With DD-PBE0, we obtain for an interstitial O2 molecule in 3:2:1 amorphous In-Ga-Zn oxide (ratio In:Ga:Zn) (adjacent to a void, where the charge 0 state is a triplet O2 molecule with no metal bound to either O, Fermi energy at the conduction band edge, relative to gaseous O2) (remark: a learned potential made the glass; not checked against measurements, and a related check on crystals missed; without dispersion; one site in one model) an E_f (q = 0) of 1.35 eV, an E_f (q = -1) of 0.39 eV and an E_f (q = -2) of 0.10 eV.
With RPBE on r2SCAN+rVV10 geometries, we obtain for isolated Sn atom on substrate-free 1T-SnS2 single layer with a cross-layer S vacancy pair on nearest-neighbour top and bottom sites (remark: the same calculation in r2SCAN+rVV10 missed its lab check) a binding strength at the deepest site, measured from the isolated atom (positive if bound) of 2.85 eV, a saddle-point energy for permeation relative to the free atom of -1.32 eV, an energy at the most stable site relative to an adatom on the pristine sheet of -0.91 eV and an energy change from an adatom on the pristine sheet to the transition state for crossing the sheet of 0.63 eV.
With r2SCAN-D4//ωB97X-D3(BJ), we obtain for the gas-phase dissociation MoCpH(CO)2 → MoCp(CO)2 + H (remark: not checked against measurements; a ground state's spin is unsure) a bond dissociation energy at 0 K of 2.67 eV.
With r2SCAN+rVV10, we obtain for the reaction Me* + H* → CH4 (ligand's removal by adsorbed hydrogen; following CH4 → Me* + H*) on bare Rh(111) (0.99 nm² cell) (remark: not checked against measurements; r2SCAN+rVV10's magnetism here may be an artefact; the reference surface isn't in its lowest form) a ΔE‡ of 0.64 eV and a reverse barrier from the adsorbed products of 0.61 eV.
Calculations on the reaction AlI2* + F* + HI(g) → AlI3* + HF(g) at a top Al atom (originally bonded to 4 F and 2 O) on glassy AlOF (restructured surface, 1.39 nm² supercell) with ωB97M-V//r2SCAN+rVV10 (remark: not checked against measurements; a state may be metastable; one site of one small amorphous model) yield a reaction energy for uptake of the ligand of 1.52 eV.
With r2SCAN+rVV10//PBE0-D3(BJ), we obtain for the gas-phase reaction Al(CH2CHCH2)I2 → AlHI2 + CH2CCH2 (remark: the same calculation in ωB97M-V missed its lab check on main-group barriers; the saddle lies below the separated products) a one-step enthalpy of activation, 298 K of 170.2 kJ/mol.
With HSE06 (relaxed in HSE06), we obtain for the H2O/2OH defect from one additional water molecule in amorphous In-Ga-Zn-O (cation composition 1:3:2) (at a site beside a void where it rests at charge 0 as two hydroxyls, with O bonded to Ga at 1.89 Å, Zn at 2.00 Å, Zn at 2.28 Å, and O bonded to Ga at 1.94 Å, Zn at 1.99 Å) (remark: a learned potential made the glass; not checked against measurements, and a related check on crystals missed; one site in one model) an E(2 OH) − E(intact molecule) of -0.91 eV.
Calculations on a freestanding Hf0.5Zr0.5O2 membrane with (001) faces and 2 cation layers, derived from the tetragonal P42/nmc polymorph (indexing cell: 3.6 × 3.6 × 5.2 Å, cation order: alternating Hf/Zr planes, H2O coverage: 2 per 26 Å² cell on each face) with r2SCAN on r2SCAN+rVV10 geometries (remark: not checked against measurements; the film left that phase as it relaxed, and what it became depends on the search) yield a surface excess energy per unit area relative to the parent crystal and gaseous H2O at 0 K, averaged over both sides of -0.213 J/m2 and an E_rel w.r.t. monoclinic P21/c bulk and H2O(g) at 0 K of -56.4 meV per cation.
Calculations on an O vacancy (charge +1; the missing O was bonded to 2 Ga and 1 Zn; nearest metals Ga at 1.7 Å, Zn at 2.6 Å, Zn at 3.1 Å, Ga at 3.2 Å and Zn at 3.5 Å) in amorphous In-Ga-Zn oxide (In:Ga:Zn = 1:3:6) with HSE06 (remark: not checked against measurements; a learned potential made the glass) yield a relative energy referenced to the average of the two adjacent charge states (if positive, not stable at any Fermi level) of 0.32 eV.
With r2SCAN+rVV10, we obtain for the reaction O-H* + Ru(C6H6)(chd) → O-Ru(C6H6)(chd·H)* (Ru(C6H6)(chd) = (benzene)(1,3-cyclohexadiene)ruthenium) at a full inhibitor layer of bis(dimethylamino)dimethylsilane (bound by SiMe2(NMe2)2 + H* → SiC4H12N* + C2H7N; 0.7 per nm²) on methylated a-SiO2 representing SiOCH, with surface densities of 2.8 nm⁻² for Si-CH3 and 1.4 nm⁻² for OH (1.45 nm² surface unit cell) (remark: not checked against measurements; a spectator ligand has slipped on or left its metal; one patch of a glass that a learned potential made; the slab may have a lower form) a transition-state energy relative to the separated reactants of 1.50 eV, an activation barrier relative to the adsorbed state of 2.17 eV and a TS energy on the inhibited surface relative to that on the uninhibited surface, each at its best site of 1.31 eV.
Calculations on the gas-phase reaction ZrF4 + H2O → ZrF3(OH) + HF with transition-state theory on ωB97M-V//PBE0-D3(BJ) (remark: not checked against measurements; the saddle lies below the separated products; the barrier from the reactants' complex may be much higher) yield a log10 of the rate per molecule in s⁻¹ at a co-reactant partial pressure of 100 Pa and 200 °C of 2.5, a log10 of the rate per molecule in s⁻¹ at a co-reactant partial pressure of 100 Pa and 300 °C of 2.6 and a log10 of the rate per molecule in s⁻¹ at a co-reactant partial pressure of 100 Pa and 400 °C of 2.8.
With optB88-vdW//rev-vdW-DF2, we obtain for cyclo[CH2CH2CH2CH2CH2]* → cyclo[CH2CH2CH2CH2CH]* + H* on Si-terminated C54-TiSi2(111) (remark: the same calculation in rev-vdW-DF2 missed its lab check) an Ea from the adsorbed reactant of 1.51 eV and an ETS relative to the gas-phase reactant of 1.01 eV.
With PBE0-D3(BJ)/SMD//B3LYP-D4, we obtain for Ga-As bond breaking by H3PO4(aq) in GaAs modeled as a Ga(OH)2(H2O)-AsH2 cluster (no further explicit waters, etchant at 1 mol/L, a path on which the metal first binds the new group) (remark: this method missed its lab check; no saddle was found, so a constrained structure stands in for it; includes the metal's uptake of water; the metal may hold too few waters) a ΔG‡ for Ga-As bond cleavage via TS3 measured from the separated reactants at 25 °C of -4.7 kJ/mol.
Calculations on a vanadium-on-Ga substitution in indium gallium zinc oxide (InGaZnO4) [P2/m] (Ga and Zn ordered in rows, charge +1, spin 1/2, about Cs symmetry, nucleus: O with 1 V at 1.92 Å and 3 In at 2.21 to 2.29 Å, 1.92 Å from the atom with the most spin) with r2SCAN on HSE06 geometries (remark: in a test radical the isotropic part was over 25% off the all-electron value) yield a ¹⁷O isotropic hyperfine coupling constant of -0.91 MHz and an axial component of the ¹⁷O hyperfine tensor, (A∥ − A_iso)/2 of -4.14 MHz.
Calculations on the surface step CH3CO(ads) → CH3C(ads) + O(ads) on CsCl-structured RuSi(110) with mixed Ru/Si termination with rev-vdW-DF2 yield a breaking C-O bond distance at the TS of 1.81 Å, a ν‡ (magnitude of the imaginary frequency, fixed slab) of 491 cm^-1, a transition-state net Bader charge of the adsorbate of -1.77 e and a ΔE_ZPE‡ for the forward reaction of -0.06 eV.
With LDA, we obtain for Ga-doped wurtzite Al0.75Sc0.25N with Ga on 16.7% of cation sites ((0001) film, +2% biaxial strain, one Al28Sc12Ga8N48 SQS, single-domain) (remark: the same calculation in r2SCAN+rVV10 missed its lab check) a clamped-film piezoelectric coefficient d33,f along the film normal of 14.52 pm/V.